At the r²SCAN+rVV10 level, SrNiSn₂ (space group Cmcm) shows a net moment of 0.0 μB/atom.
According to r²SCAN+rVV10, Tl₃VSe₄ (space group I-43m) has a net moment of 0.0 μB/atom.
According to r2SCAN, Ta5Si3N (space group P63/mcm) has a net moment of 0.0 μB/atom.
According to r2SCAN, YPd₂In₄ (space group P4/mmm) has a net moment of 0.0 μB/atom.
At the r2SCAN level, TaAlB (space group Cmcm) shows a net moment of 0.0 μB/atom.
According to r2SCAN, HgAsF4 (space group P-1) has a net moment of 0.0 μB/atom.
According to r²SCAN+rVV10, MgZn4Te5 (space group P3m1) has a net moment of 0.0 μB/atom.
At the r²SCANh level, BaZr₂O₅ (space group Pnma) shows a net moment of 0.0 μB/atom.
At the r²SCAN+rVV10 level, P₄O₇S (space group P-1) shows a net moment of 0.0 μB/atom.
According to r2SCAN, Lu₂Se (space group P6₃/mmc) has a net moment of 0.4 μB/atom.
According to r2SCAN, Y₂Tc₂C₃ (space group C2/m) has a net moment of 0.0 μB/atom.
According to HSE06, Li₂MgGeO₄ (space group Pmn2₁) has a net moment of 0.0 μB/atom.
At the r2SCAN level, LuGaO₃ (space group P6₃cm) shows a net moment of 0.0 μB/atom.
At the PBEsol level, SrAg2Bi2 (space group P4/nmm) shows a net moment of 0.0 μB/atom.
According to r²SCAN+rVV10, YCu₂Si₂ (space group I4/mmm) has a net moment of 0.0 μB/atom.
At the r²SCAN+rVV10 level, Rh3Tl2S2 (space group R-3m) shows a net moment of 0.0 μB/atom.
At the r2SCAN level, Nd3TlC (space group Pm-3m) (remark: 4f moments left out) shows a net moment of 0.0 μB/atom.
At the r2SCAN level, Co₂Mn₃O₈ (space group Pmn2₁) shows a net moment of 0.2 μB/atom.
At the r²SCAN+rVV10 level, NdSb₂ (space group Cmce) (remark: 4f moments left out) shows a net moment of 0.0 μB/atom.
At the r2SCAN level, TaFeSi (space group Pnma) shows a net moment of 0.0 μB/atom.
At the r²SCAN0 level, Ba₃Sc₄O₉ (space group R-3m) shows a net moment of 0.0 μB/atom.
At the r2SCAN level, Ca2LaGeN (space group P4/mmm) shows a net moment of 0.0 μB/atom.
According to PBEsol, ZrRh₂Au (space group P4/mmm) has a net moment of 0.0 μB/atom.
According to r2SCAN, Sc₄GeSe₂ (space group Cmcm) (remark: the magnetic order is undecided) has a net moment of 0.1 μB/atom.
According to r2SCAN, Ba₃(CO₃)Cl₄ (space group Pnma) has a net moment of 0.0 μB/atom.
At the HSE06 level, AgMg2AlTe4 (space group I-42m) shows a net moment of 0.0 μB/atom.
According to r²SCAN+rVV10, Sn₄P₃ (space group R-3m) has a net moment of 0.0 μB/atom.
At the r2SCAN level, Sc2SnSb (space group Cmcm) shows a net moment of 0.0 μB/atom.
At the r2SCAN level, ThRh₂Au (space group P4/mmm) shows a net moment of 0.0 μB/atom.
According to r2SCAN, Ca₂Pd₂Cd (space group C2/c) has a net moment of 0.0 μB/atom.
According to r2SCAN, Y₃InSe₆ (space group R3) has a net moment of 0.0 μB/atom.
At the r2SCAN level, NaInSe2 (space group I-42d) shows a net moment of 0.0 μB/atom.